Calculated properties

Calculations on the reaction SiHCl3(g) → SiHCl2* + Cl* (dissociative adsorption; the two halves go to the two atoms of one dimer) at whichever two nearby dimer atoms give the lowest path (bare Si and bare Si) on clean Si(001)-2×1 (2.36 nm² cell) with transition-state theory on HSE06-D3(BJ)//r2SCAN+rVV10 (remark: r2SCAN+rVV10 missed its lab check on barriers; a barrierless path may exist) yield a common logarithm of the barrier-crossing frequency per free site, in s⁻¹, from the gas at 1 Torr and 400 °C of 3.7, a common logarithm of the barrier-crossing frequency per free site, in s⁻¹, from the gas at 1 Torr and 600 °C of 3.2, a common logarithm of the barrier-crossing frequency per free site, in s⁻¹, from the gas at 1 Torr and 800 °C of 2.9, a common logarithm of the barrier-crossing frequency per free site, in s⁻¹, from the gas at 1 Torr and 1000 °C of 2.7, a log10[k(400 °C)/s⁻¹], starting from the adsorbed state of 11.1 and a log10[k(600 °C)/s⁻¹], starting from the adsorbed state of 11.2. Calculations on Ga-doped rutile TiO2 with 2 Ga replacing Ti and 1 O vacancy per 8 formula units (most energetically favorable configuration examined, (110) film with -2% biaxial misfit strain, symmetry Cm, ideal rutile parent-cell axes a ≤ b) with PBEsol on r2SCAN+rVV10 geometries (remark: this method missed its lab check; for one orientation of the dopants) yield an optical dielectric constant along the a axis of 5.94, an ε∞ (E ∥ b) of 5.94 and a cc component of the high-frequency dielectric tensor ε∞ of 6.73.